## Ga₃AlP₂As₂ in Fmm2, #42, +1.5% biaxial strain in the (100) plane, other dimensions held
MS2 results
calculated band-gap energy: 1.50 eV

## Mg₂RuH₆ in Fm-3m, #225, at 3 GPa
DD-RSH-CAM results
remark: doubtful: the k-points may have missed a band edge, or a crossing of bands
calculated band-gap energy: 5.34 eV